one N2 molecule on free-standing monolayer h-BN with a 13-atom hole (the three rings about one B) whose 9 rim atoms each carry one H | rev-vdW-DF2 on r2SCAN+rVV10 geometries (remark: r2SCAN+rVV10 missed its lab check on the few such cases measured) | energy of the physisorbed state relative to the separated adsorbate and surface: -0.120 eV
amorphous-phase Ga2O3, Ga atom (bonded to 4 O; 3.49 Å from the defect) at interstitial H (charge +1; as a hydroxyl; nearest metals Ga at 2.4 Å, Ga at 2.4 Å, Ga at 2.6 Å, Ga at 2.7 Å and Ga at 3.4 Å) | LAK on r2SCAN geometries (remark: such values missed their lab check; a learned potential made the glass) | ⁷¹Ga C_Q: 26.4 MHz
individual Nb atom on the (110) surface of Ta | RPBE (remark: the same calculation in r2SCAN+rVV10 missed its lab check on barriers; functionals disagree on its spin) | hopping diffusion barrier E_hop along the lowest-barrier direction: 0.455 eV
HfO2:(Y,Ta) in the polar Pca2₁ phase, on 6.25% and 6.25% of cation sites respectively, 0% biaxial strain relative to the polar phase's (001) plane, lowest-energy orientation for this phase, one Hf28Y2Ta2O64 SQS cell | r2SCAN+rVV10 (remark: not checked against measurements) | smallest of the three pseudocubic lattice parameters: 5.030 Å | median of the three pseudocubic lattice parameters: 5.056 Å | largest of the three pseudocubic cell lengths: 5.239 Å
acac(ads) + N2H4(ads) → Hacac(ads) + NH2NH(ads) on Pt(111), Hacac: acetylacetone (enol), acac: acetylacetonate | harmonic transition-state theory on RPBE//rev-vdW-DF2 (remark: a lower minimum lies just before the saddle) | log10 of the site-normalized forward rate constant in s⁻¹ at unit coverages, 200 °C: 8.2 | log10 of the site-normalized forward rate constant in s⁻¹ at unit coverages, 300 °C: 8.7 | log10 of the site-normalized forward rate constant in s⁻¹ at unit coverages, 400 °C: 9.2
MoOCl4(ads) → MoCl4(ads) + O(ads) on Si-terminated tetragonal MoSi2(112), N(CH3)2-precovered at 3.2 nm⁻², 1.24 nm² surface supercell | optB88-vdW//rev-vdW-DF2 (remark: the same calculation in rev-vdW-DF2 missed its lab check on clean surfaces' barriers; only an estimate, as no saddle converged; the top lies below the separated reactants or products) | activation energy (E_a) relative to the adsorbed reactant state: -0.01 eV | E_TS relative to the gas-phase reactant: -2.79 eV
reaction Co(CO)3(NO)(g) + 2 SiH4(g) → CoSi2(s) + 3 CO(g) + 3 H2(g) + 1/2 N2(g) + H2O(g) | rev-vdW-DF2 (remark: this method missed its lab check, putting depositions too far uphill) | E_elec(products) − E_elec(reactants): -1.30 eV | free energy of reaction, ΔG_r, at 200 °C and a partial pressure of 1 bar for each gas: -4.04 eV | free energy of reaction, ΔG_r, at 300 °C and a partial pressure of 1 bar for each gas: -4.58 eV | free energy of reaction, ΔG_r, at 400 °C and a partial pressure of 1 bar for each gas: -5.13 eV
gaseous Si2H3, name: disilenyl radical | binary-encounter-Bethe (BEB) theory on G0W0 levels//ωB97X-D3(BJ) (remark: not checked against measurements) | total electron-impact ionization cross section at 10 eV: 0.519 Å² | total electron-impact ionization cross section at 12 eV: 1.54 Å² | total electron-impact ionization cross section at 15 eV: 3.22 Å² | total electron-impact ionization cross section at 20 eV: 5.66 Å² | total electron-impact ionization cross section at 30 eV: 8.37 Å² | total electron-impact ionization cross section at 50 eV: 9.53 Å²
hydroxylated hexagonal La2O3(0001), with 10.0 OH per nm², C atom (in C3H7AlO; bonded to H, O and 2 C) of the adsorbed product of the step O-H* + O-AlMe(OiPr)* → (O)2Al(OiPr)* + CH4 (earlier: AlMe2(OiPr) monomer binds at O-H and loses Me as CH4), coverage 0.83 per nm² | PBEsol ΔSCF on r2SCAN+rVV10 geometries (remark: its lab check passed, but had no case like this; one of several forms of this termination; the surface is metastable, as it has a lower form; the product may have lower forms; a little less sure, as it converged slowly) | E_B(C 1s) (adsorbate-free surface E_vac = 0, calibrated to one experimental line): 290.54 eV
orthorhombic IrSi (space group Pnma, #62), vacancy-mediated bismuth diffusion, replacing silicon, paired with a silicon vacancy, b the shortest and c the longest axis | r2SCAN | Bader charge on Bi at the saddle point: 0.73 e | m_Bi at the TS: 0 μ_B | defect relaxation volume in the saddle-point configuration: 10.1 Å3 | closest Bi-Ir contact in the saddle-point configuration: 2.60 Å | closest Bi-Si contact in the saddle-point configuration: 2.83 Å
Cl migration along the fcc Ir Σ11 (113)[1-10] symmetric tilt GB | r2SCAN (remark: this method missed its lab check) | solute segregation energy from the preferred site in bulk iridium (negative for binding): -1.03 eV
amorphous SiO2 with 4.1 × 10¹⁴ OH groups/cm², reaction O-H* + O-Sn(OH)3* → (O)2Sn(OH)2* + H2O (condensation; following O-H* + SnCl4 → O-SnCl3* + HCl and then O-SnCl3* + H2O → O-SnCl2(OH)* + HCl and then O-SnCl2(OH)* + H2O → O-SnCl(OH)2* + HCl and then O-SnCl(OH)2* + H2O → O-Sn(OH)3* + HCl; the grafted Sn is bonded to one O and one OH of the surface), 1.45 nm² surface cell | transition-state theory on HSE06-D3(BJ)//r2SCAN+rVV10 with a CCSD(T) cluster correction (remark: not checked against measurements; one patch of a glass that a learned potential made) | log₁₀ k at 100 °C (barrier crossing, k in s⁻¹): 7.0 | log₁₀ k at 200 °C (barrier crossing, k in s⁻¹): 8.1 | log₁₀ k at 300 °C (barrier crossing, k in s⁻¹): 8.9 | log₁₀ k at 400 °C (barrier crossing, k in s⁻¹): 9.4
a-GaZnO (Ga:Zn = 1:2), O atom (bonded to 1 Ga and 3 Zn; to 1 Ga and 2 Zn without the defect; 2.78 Å from the defect) at an O vacancy holding two H (charge 0; as two H on metals; the missing O was bonded to 1 Ga and 3 Zn; nearest metals Zn at 2.0 Å, Ga at 2.2 Å, Zn at 2.3 Å, Zn at 2.3 Å and Ga at 3.3 Å) | HSE06 on r2SCAN geometries (remark: such values missed their lab check; a learned potential made the glass; the sign means little, as η is near 1) | ¹⁷O C_Q: -3.32 MHz
an O vacancy with added H near the interface of amorphous HfO2 on amorphous SiO2, 5.5 Å into the amorphous HfO2 from interface 1 | r2SCAN (remark: one site in one model; a lower structure may be missing; not checked against measurements) | binding energy versus interstitial H 3.8 Å into amorphous HfO2, positive if bound, E_F at the center of the a-HfO2 band gap: 0.19 eV
S substituting for one Ti atom 4.6 Å beneath the Si/Ti-terminated (131) surface of C54 TiSi2, lattice parameters a < b < c, S moves off the lattice site on relaxation | RPBE on rescaled rev-vdW-DF2 geometries (remark: the same calculation in rev-vdW-DF2 missed its lab check on pure metals) | substitutional formation energy E_f (μ_S from gaseous H2S minus H2, μ_Ti from bulk solid Ti): 3.89 eV
gaseous Nb(NMe2)4, name: tetrakis(dimethylamido)niobium | G0W0@ωB97X-D3(BJ)//ωB97X-D3(BJ) (remark: not checked against measurements) | negative of the energy of occupied level 13 relative to vacuum, counted from the highest, degenerate levels grouped: 15.3 eV | negative of the energy of occupied level 14 relative to vacuum, counted from the highest, degenerate levels grouped: 15.8 eV | negative of the energy of occupied level 15 relative to vacuum, counted from the highest, degenerate levels grouped: 19.5 eV | negative of the energy of occupied level 16 relative to vacuum, counted from the highest, degenerate levels grouped: 22.5 eV | negative of the energy of occupied level 17 relative to vacuum, counted from the highest, degenerate levels grouped: 26.7 eV | negative of the energy of occupied level 18 relative to vacuum, counted from the highest, degenerate levels grouped: 38.7 eV
gaseous W(C2H4)(CO)5⁻, doublet, in loosely held pieces, anion of: pentacarbonyl(ethylene)tungsten | ωB97X-D3(BJ) | zero point energy (ZPE): 2.496 eV
amorphous InGaZnO_x (In/Ga/Zn molar ratio 1/4/1), O atom (bonded to 1 In and 2 Ga; 2.58 Å from the defect) at interstitial H (charge -1; as a hydroxyl; nearest metals In at 2.4 Å, Ga at 2.5 Å, Ga at 2.7 Å, In at 2.8 Å and In at 2.8 Å) | LAK on r2SCAN geometries (remark: such values missed their lab check; a learned potential made the glass; metals trap two of the electrons, and in HSE06 such forms are almost never as stable as charge +1; includes a lasting rearrangement of the glass) | ¹⁷O C_Q: 5.31 MHz
ligand-exchange pathway from MoO(CH3)2Cl2 + Al(CH3)3 to MoO(CH3)3Cl + Al(CH3)2Cl in the gas phase | transition-state theory with Eckart tunneling on PBE0-D3(BJ)//ωB97X-D3(BJ) (ωB97X-V for some structures) (remark: not checked against measurements; overstated, as the saddle lies below the reactants) | log10 of the high-pressure-limit rate constant (cm³ molecule⁻¹ s⁻¹) at 100 °C: -12.8 | log10 of the high-pressure-limit rate constant (cm³ molecule⁻¹ s⁻¹) at 200 °C: -13.4 | log10 of the high-pressure-limit rate constant (cm³ molecule⁻¹ s⁻¹) at 300 °C: -13.8 | log10 of the high-pressure-limit rate constant (cm³ molecule⁻¹ s⁻¹) at 400 °C: -14.1
loss of one I atom from adsorbed MoOI3 to the surface, forming MoOI2* and I*, on Si-terminated Mo5Si3(110) | harmonic transition-state theory on optB88-vdW//rev-vdW-DF2 (remark: the same calculation in rev-vdW-DF2 missed its lab check on barriers; the barrier may be too low, as DFT didn't follow the whole path) | log10 of the forward rate constant in s⁻¹ at 200 °C: 10.1 | log10 of the forward rate constant in s⁻¹ at 300 °C: 10.5 | log10 of the forward rate constant in s⁻¹ at 400 °C: 10.8 | 300 °C reverse rate constant per site at unit coverages, log10(k/s⁻¹): 2.0
Si at the symmetric Σ17 [001] tilt grain boundary with (530) boundary plane in bcc W, solute concentration at the boundary of 1 atom/0.88 nm² | PBEsol (remark: the same calculation in r2SCAN missed its lab check) | ΔE_seg for the most stable segregation site, bulk W substitutional reference (negative = attractive): -1.03 eV
CH3CH(CH3)OH(ad) on a Ru(0001) slab preloaded with 2.5 acac ligands per nm², 1.59 nm² cell, acac: acetylacetonate | r2SCAN+rVV10//rev-vdW-DF2 (remark: the same calculation in rev-vdW-DF2 missed its lab check on clean surfaces) | E_ads (negative if bound): -0.88 eV
Me-amd* + NH3* → HMe-amd* + NH2* on the Co(0001) surface, HMe-amd: N,N'-dimethylacetamidine, Me-amd: N,N'-dimethylacetamidinate | RPBE//rev-vdW-DF2 (remark: not checked against measurements) | reaction energy for separately adsorbed reactants and products: 0.67 eV
zircon-type ZrSiO4, barium substitutional on zirconium, each chemical potential set to the energy per atom of the pure element | r2SCAN with HSE06 band edges (remark: not checked against measurements) | formation energy with the Fermi level at midgap: 6.73 eV | defect charge state q (E_F at midgap): -2 e
otherwise hydrogen-terminated Si(110) surface, band of the Si-H stretch of SiH2 bonded to C and Ge (2 modes per cell) at the reacting site after the step SiH3CH3(g) → SiH2CH3* + H* (at two bonded surface atoms (bare Ge and bare Ge)), 1.3 nm² supercell | r2SCAN+rVV10 (remark: the product may have lower forms) | lowest harmonic frequency in the band: 2191 cm^-1 | highest harmonic normal-mode frequency within the band: 2221 cm^-1
alpha-Al2O3 (space group R-3c), F on O's site next to Mg on Al's site, charge -1, spin 1/2, about C1 symmetry, nucleus: O with 4 Al at 1.85 to 1.98 Å, 1.87 Å from the atom with the most spin | HSE06 (remark: this charge is never the stable one) | integrated p spin density inside the atomic PAW sphere: 0.022 electrons
4H-SiC (space group P63mc, #186), carbon self-interstitial paired with oxygen at an interstitial site, 4H polytype, charge -1, Cs symmetry, local vibrational mode: the 3rd highest of 5 found about its light atoms, shared by the defect's C and O | RPBE at r2SCAN's lattice (remark: may lie within the host's longitudinal optical band) | wave number within the harmonic approximation: 1006 cm^-1
decomposition of surface-bound CH2OH to surface-bound HCHO and hydrogen adatom on Rh(100) | optB88-vdW//rev-vdW-DF2 (remark: not checked against measurements) | reaction energy for separately adsorbed reactants and products: -0.42 eV
nitrided SiO2 on (001) silicon, O atom (bonded to 1 P at 1.63 Å and 1 Si at 1.63 Å with an angle of 126°; bonded to the added P; 4.4 Å into the amorphous SiO2 from the other interface) at a Si dangling bond (backed by three O) with P in place of the Si (charge 0; 5.9 Å into the amorphous SiO2 from the interface) in a stack | r2SCAN ΔSCF on HSE06 geometries (remark: atoms' shifts narrowly missed their lab check; one small model of the interface) | O 1s CLS vs. the same atom with the defect absent: 0.09 eV
anatase TiO2 with 1 Gd for Ti and 1 interstitial H in 16 formula units, lowest arrangement found, stress-free, space group Pm, the ideal anatase cell's axes a ≤ b, single domain at 0 K and fixed strain | PBEsol (remark: the same calculation in r2SCAN+rVV10 missed its lab check; a very soft mode makes the permittivity uncertain along one axis; functionals disagree on whether it's polar) | isotropic average of the static dielectric tensor: 49.7 | ε_a(0): 63.4 | static relative permittivity along the b axis: 55.8 | static ε_r along c: 29.8
cubic Ni3Si (space group Pm-3m, #221), cadmium at an interstitial site | PBEsol on r2SCAN geometries (remark: not checked against measurements; it pushes an atom of Ni off its site) | heat of solution of Cd from bulk cadmium: 5.21 eV
Ge(111), with one Cl on each top Ge atom, after adsorbing 2.4 O per nm², removal of one surface atom as GeCl(g), 1.25 nm² cell | HSE06//r2SCAN+rVV10 (remark: not checked against measurements; a rebuilt layer, which a real surface needn't reach; an upper bound) | lowest removal energy found among the sites, with any ligands supplied by the surface: 2.46 eV